Calculated properties

formula; case; theory; remark; result
carbon interstitial (C_i) in the vicinity of the SiO2–4H-SiC(1-100) interface; 1.0 Å into the amorphous SiO2 from interface 2, bonded to 1 C + 3 Si at charge +2, bonded to 1 C + 2 Si at charge -2; r2SCAN; "one site in one model; includes a wider rearrangement of the stack; the defect moves or rebonds away from this site; not converged with the cell's size; the same calculation in HSE06 missed its lab check"; effective correlation energy U_eff at charge state 0 3.78 eV
V_Ga close to the coherent Al0.25Ga0.75N/GaN(0001) heterointerface, Al0.25Ga0.75N strained to GaN; 4.2 Å into the Al0.25Ga0.75N from interface 1, the Ga face, (0001), of GaN against Al0.25Ga0.75N, at a site bonded to 4 N; r2SCAN; "one site in one model; a broken-symmetry spin state; the same calculation in HSE06 missed its lab check"; effective correlation energy U_eff at charge state 0 0.92 eV
interstitial O near the a-HfO2/a-SiO2 interface; 3.4 Å into the amorphous HfO2 from interface 2, bonded to 2 O at charge +2, bonded to 4 Hf at charge -2; HISS; "one site in one model; its depth differs with its charge; the same calculation in HSE06 missed its lab check"; effective correlation energy U_eff at charge state 0 2.75 eV
H_i near the SiO2/Si0.5Ge0.5(001) interface, Si0.5Ge0.5 strained to Si; 0.6 Å into the amorphous SiO2 from interface 1, bonded to 2 Si at charge +1, bonded to 1 Si at charge -1; HSE06; "one site in one model; its rebonding leaves an atom further out short of a bond; this method missed its lab check"; effective correlation energy U_eff at charge state 0 -0.18 eV
H interstitial near the Al2O3–Ge(001) interface; 3.9 Å into the Ge from interface 1, the upper (001) face of Ge against Al2O3, bonded to 2 Ge at charge +1, bonded to 1 Ge at charge -1; r2SCAN; "one site in one model; the same calculation in HSE06 missed its lab check"; effective correlation energy U_eff at charge state 0 -0.04 eV
an O vacancy near the interface of amorphous Al2O3 on amorphous SiO2; 4.7 Å into the amorphous SiO2 from interface 1, at a site bonded to 2 Si; HSE06; "one site in one model; the carrier is trapped on other atoms nearby; its rebonding leaves an atom further out short of a bond; this method missed its lab check"; effective correlation energy U_eff at charge state +1 -1.89 eV
near-interfacial H_i defect in a heterostructure of HfO2/SiO2 on Si0.75Ge0.25(001) epitaxially strained to Si; 1.4 Å into the amorphous SiO2 from interface 4, the lower (001) face of Si0.75Ge0.25 against SiO2, bonded to 1 Si at charge +1, bonded to 1 Si at charge -1; HSE06; "one site in one model; its rebonding leaves an atom further out short of a bond; this method missed its lab check"; effective correlation energy U_eff at charge state 0 0.52 eV
H interstitial near the SiO2–Si(111) interface; 3.4 Å into the amorphous SiO2 from interface 1, bonded to 1 O at charge +1, bonded to 1 Si at charge -1; HISS; "one site in one model; includes a wider rearrangement of the stack; its rebonding leaves an atom further out short of a bond; the H stays a proton, with its electrons on the stack's own atoms; the same calculation in HSE06 missed its lab check"; effective correlation energy U_eff at charge state 0 -0.81 eV
Si vacancy near the SiO2/Si0.75Ge0.25(110) interface (Si0.75Ge0.25 strained to Si); 8.7 Å into the Si0.75Ge0.25 from interface 1, at a site bonded to 3 Ge + 1 Si; HSE06; "one site in one model; not converged with the cell's size; this method missed its lab check"; "effective correlation energy U_eff at charge state +1 0.10 eV; effective correlation energy U_eff at charge state 0 0.79 eV"
interstitial O near the a-Al2O3/a-InGaZnO4 interface; 4.4 Å into the amorphous InGaZnO4 from interface 1, bonded to 2 O at charge +2, bonded to 2 Ga + 1 Zn at charge -2; HISS; "one site in one model; includes a wider rearrangement of the stack; the defect moves or rebonds away from this site; not converged with the cell's size; the same calculation in HSE06 missed its lab check"; effective correlation energy U_eff at charge state -1 -0.65 eV